Simulation summary

Crystal  Symmetry  Functional  Remark  Computed band gap [eV]
TmAu3  I4/mmm  DFT (PBE)  4f levels left out  0.00